Calculations on near-interfacial O_i defect in an a-HfO2/a-SiO2 stack (6.0 Å from interface 1 in a-HfO2, bonded to 2 O for q = +2 and to 3 Hf for q = -2) with HSE06 (remark: one site in one model; a metastable level; includes a wider rearrangement of the stack; the defect moves or rebonds away from this site; not converged with the cell's size; its depth differs with its charge; this method missed its lab check) yield a trap level (-1/-2) below E_C of a-HfO2 of 4.37 eV, a (-1/-2) charge transition level above the VBM of amorphous SiO2 of 1.91 eV and a trap level (-1/-2) below E_C of a-SiO2 of 5.56 eV.